When the reaction Ge2H6(g) → Ge2H5* + H* (dissociative adsorption; Ge2H5 goes to the Ge atom and H to the Si atom) at neighbouring atoms of two dimers in one row (bare Si and bare Ge) on clean Si(001)-2×1 (2.36 nm² cell) is calculated with transition-state theory on HSE06-D3(BJ)//r²SCAN+rVV10 (remark: r2SCAN+rVV10 missed its lab check on barriers), the log10(k/s⁻¹) from the adsorbed state at 800 °C is 9.9 and the log10(k/s⁻¹) from the adsorbed state at 1000 °C is 10.2. We ran transition-state theory on r²SCAN+rVV10 on the reaction SiHCl3(g) → SiCl3* + H* (dissociative adsorption) at neighbouring atoms of two dimers in one row (bare Si and bare Si) on unpassivated, adsorbate-free Si(001) surface, 2×1 (2.36 nm² cell) (remark: this method missed its lab check on barriers; the path was followed in a higher electronic state) and found that its log10(k/s⁻¹) from the adsorbed state at 800 °C is 11.1 and its log10(k/s⁻¹) from the adsorbed state at 1000 °C is 11.3.